Calculated properties

gas-phase reaction AgCl(CNMe) → AgCl + CNMe, CNMe: methyl isocyanide
functional: a collision-limit estimate on PBE0-D3(BJ)
remark: not checked against measurements
maximum possible log10 k∞ at 200 °C, k∞ in s⁻¹: -0.4
maximum possible log10 k∞ at 300 °C, k∞ in s⁻¹: 2.8
maximum possible log10 k∞ at 400 °C, k∞ in s⁻¹: 5.0

gaseous WO(OH)2, name: dihydroxooxotungsten
functional: CCSD(T)//ωB97X-D3(BJ)
remark: not checked against measurements
VIE: 8.03 eV
AIE: 7.92 eV
EA (vertical): 0.16 eV
adiabatic electron affinity (EA_a): 0.91 eV
anion vertical detachment energy: 1.58 eV

gaseous Si(iPr)F3, name: trifluoro(isopropyl)silane
functional: ωB97X-D3(BJ)
zero-point energy EZP: 2.835 eV

neutral Sc atom interacting with a neutral Sb atom in vacuum, putative electronic ground state
functional: scalar-relativistic r2SCAN
energy of the HOMO with the atoms 0.6 Å apart: -3.67 eV
energy of the HOMO with the atoms 0.7 Å apart: -3.21 eV
energy of the HOMO with the atoms 0.8 Å apart: -3.75 eV
energy of the HOMO with the atoms 0.9 Å apart: -4.60 eV
energy of the HOMO with the atoms 1 Å apart: -4.53 eV
energy of the HOMO with the atoms 1.1 Å apart: -4.29 eV

the reaction CH2C(CH)O* → CH2CO* + CH* on Ni(111)
functional: rev-vdW-DF2
d(C–C) at the saddle point for the bond being cleaved: 1.92 Å
modulus of the imaginary harmonic frequency of the transition structure on a rigid slab: 387 cm^-1
net Bader charge of the adsorbate at the transition state: -0.90 e
zero-point energy contribution to the forward activation barrier: -0.06 eV

a free-standing (010) film of 6 cation layers cut from monoclinic (P21/c) HfO2, with 2 × (O added as a peroxide) on each face per 26 Å² cell
functional: r2SCAN+rVV10
remark: not checked against measurements
surface stress f along the 5.09 Å cell axis (f > 0 for tension): -0.53 N/m
in-plane surface stress normal to the 5.09 Å lattice vector (positive = tensile): 4.76 N/m
magnitude of the shear component of the surface stress along the 5.09 Å axis: 1.31 N/m

SrRu2Ge2 (space group #139), structure optimized with r2SCAN
functional: HSE06 + Boltzmann transport with a constant relaxation time
remark: the same calculation in r2SCAN missed its lab check on Hall coefficients for a constant mean free path; the mean Hall coefficient's sign depends on the scattering that is assumed
low-field Hall coefficient R0 for H ∥ a at T = 295 K: -10.2 ×10⁻¹⁰ m³/C
low-field ordinary Hall coeff. (295 K, B ∥ c, n-type negative): 17.5 ×10⁻¹⁰ m³/C
ordinary RH at 295 K (low-field limit, directional average, negative if electron-like): -0.972 ×10⁻¹⁰ m³/C

amorphous In-Ga-Zn oxide (In:Ga:Zn = 2:2:1), In atom (bonded to 6 O at 2.07 to 2.60 Å), defect-free, quenched sample 3
functional: r²SCAN
remark: such values missed their lab check, which had only other elements; a learned potential made the glass
indium-115 quadrupolar coupling C_Q: -163 MHz
electric field gradient asymmetry parameter: 0.57

neutral Ru atom interacting with a neutral Tl atom in vacuum, lowest electronic state found, head-on collision, vs. center-of-mass energy
functional: scalar-relativistic PBE0
remark: not checked against measurements
r_min(E = 300 eV): 0.991 Å
r_min(E = 1000 eV): 0.746 Å
r_min(E = 3000 eV): 0.547 Å

initially clean RuAl(110) after adsorption of 23.9 O atoms per nm², removal of one surface atom as RuO4(g), in-plane supercell area: 1.00 nm2
functional: r2SCAN+rVV10
remark: not checked against measurements; a rebuilt layer, which a real surface needn't reach; an upper bound; r2SCAN+rVV10's magnetism here may be an artefact
E_rem, lowest value among the sites found, any ligands sourced from the surface: 13.61 eV

α-Al2O3, F_O–V_Al, charge -1, spin 1/2, about C1 symmetry, nucleus: Al with 6 O at 1.83 to 1.99 Å, 1.93 Å from the atom with the most spin
functional: r2SCAN on HSE06 geometries
²⁷Al CQ: 3.07 MHz
Voronoi spin population of the atom: -0.005 electrons

gas-phase dissociative ionization e⁻ + Si(OH)2(OEt) → Si(OH)2⁺ + OEt + 2 e⁻
functional: PBE0-D3(BJ)//ωB97X-D3(BJ)
remark: not checked against measurements; a structure keeps a stray imaginary mode
thermodynamic threshold (T = 0 K): 11.73 eV

charge-compensated La/Y co-doped polar orthorhombic HfO2 (Pca2_1) with La on 6.25% and Y on 6.25% of cation sites and vacancies on 3.12% of O sites, stress-free, single Hf28La2Y2O62 special quasirandom structure, collective polarization reversal through the Pbcm intermediate with oxygen crossing the cation planes
functional: HSE06 on r2SCAN+rVV10 geometries
remark: not checked against measurements
transition-state energy for polarization switching, relative to the initial polar state: 188.8 meV per formula unit

CH2C(O)CHN(CH2)CH2O* fragmentation step giving CH2NCHC(CH2)O* + HCHO* on an Cu(111) slab
functional: optB88-vdW//rev-vdW-DF2
remark: the same calculation in rev-vdW-DF2 missed its lab check
energy barrier for the surface reaction from the adsorbed initial state: 0.88 eV

amorphous InGaZnO4 with a low mass density of 4.75 g cm⁻³, Ga atom (with a share of the trapped electrons; neighbours O at 1.87, 1.89 and 1.94 Å; nearest metal Ga at 2.42 Å; 3.14 Å from the defect) at interstitial H (charge -1; as a hydroxyl; nearest metals Ga at 2.4 Å, Zn at 2.6 Å, In at 2.6 Å, Ga at 3.0 Å and Ga at 3.1 Å)
functional: r²SCAN
remark: such values missed their lab check; a learned potential made the glass; metals trap two of the electrons, and in HSE06 such forms are almost never as stable as charge +1; includes a lasting rearrangement of the glass; the sign means little, as η is near 1
⁷¹Ga quadrupolar coupling constant C_Q: 19.0 MHz
electric field gradient asymmetry parameter: 0.91

otherwise H-covered Si(110), band of the antisymmetric deformation of SiH3 bonded to Ge (4 modes per cell) at the reacting site after the step Si2H6(g) → SiH3* + SiH3* (at two bonded surface atoms (bare Ge and bare Ge)), 1.3 nm² cell
functional: r2SCAN+rVV10
remark: the product may have lower forms
intensity-weighted harmonic frequency ΣI_iω_i/ΣI_i: 935 cm^-1
vibrational wavenumber in the harmonic approximation with hydrogen exchanged for deuterium: 670 cm^-1

the aqueous cleavage of the Ge-H bond of GeH(GeH3)2-H (a cluster model of germanium) by OH⁻, 2 further explicit waters, etchant at 1 mol/L, associative path
functional: ωB97M-V/SMD//B3LYP-D4
remark: this method missed its lab check
Gibbs energy change ΔG for forming the prereaction complex from the separated reactants at 25 °C: 29.0 kJ mol⁻¹
free energy of the Ge–O bond-forming transition state TS1 relative to the isolated reactants at 25 °C: 81.3 kJ mol⁻¹
Gibbs free energy at 25 °C of adduct intermediate Int1 referenced to the infinitely separated reactants: 77.7 kJ mol⁻¹
Gibbs energy of the 2nd intermediate with respect to the infinitely separated reactants at 25 °C (bond ruptured, new group attached to the centre): 109.1 kJ mol⁻¹
Gibbs free energy change at 25 °C from the isolated reactants to the third transition state (transfer of hydrogen): 110.5 kJ mol⁻¹
G_rel of the product complex (25 °C, reference: infinitely separated reactants): 19.1 kJ mol⁻¹

m-ZrO2, Cl_O center, charge 0, spin 1/2, on the O site with 3 Zr at a mean 2.09 Å, about C1 symmetry, nucleus: Zr with 7 O at 2.06 to 2.30 Å, 5.58 Å from the atom with the most spin
functional: HSE
remark: hardly checked against measurements for such a metal; the orbital term is left out, and may be large; the isotropic part lacks core polarization
Zr-91 spin-dipolar hyperfine constant A_dip (A∥ = A_iso + 2A_dip): 0.31 MHz

YAl2Ge2 (space group #164), structure optimized with r2SCAN
functional: r2SCAN + spin-orbit coupling
specific Sharvin conductance, (0001) plane: 0.144 ×10¹⁵ S/m²
specific Sharvin conductance, (10-10) plane: 0.506 ×10¹⁵ S/m²
specific Sharvin conductance, (11-20) plane: 0.513 ×10¹⁵ S/m²
specific Sharvin conductance, (10-11) plane: 0.453 ×10¹⁵ S/m²

4H-SiC (space group P63mc), Li on C's site, on the 2a site with 4 Si neighbours at a mean 1.89 Å
functional: HSE
shortest Li–C bond length, q = 0: 1.91 Å
off-centre displacement of the Li atom at charge 0: 1.68 Å
shortest Li–C bond length, q = -1: 2.01 Å
off-centre displacement of the Li atom at charge -1: 1.47 Å

half-Heusler MgNiSb (space group #216)
functional: PBEsol + Boltzmann transport
remark: the same calculation in r2SCAN missed its lab check
carrier mean free path of the electrons at 295 K, as the ρλ product over the electron-phonon resistivity: 13.0 nm
current-weighted average mean free path of electrons at 295 K: 13.9 nm

Ge dangling bond (backed by three Ge) with added H near the interface of nitrided GeO2 on Ge(001), z = 0.9 Å into Ge, with z = 0 at interface 1
functional: HISS
remark: one site in one model; a lower structure may be missing; not checked against measurements
defect passivation energy with chemical potentials set by H2 molecules (Fermi energy at Ge midgap, negative if exothermic): -0.69 eV

In-Ga-Zn oxide (amorphous, 4:2:3 metal atomic ratio), In atom (bonded to 5 O at 2.02 to 2.20 Å), sample 1, generated by quenching, no defect introduced
functional: LAK on r2SCAN geometries
remark: such values missed their lab check, which had only other elements; a learned potential made the glass
indium-115 quadrupolar coupling C_Q: -149 MHz

single Ni adatom on a free-standing pristine GaS monolayer, at its adsorption site
functional: r2SCAN+rVV10
remark: this method missed its lab check
magnitude of z relative to the sheet midplane: 2.19 Å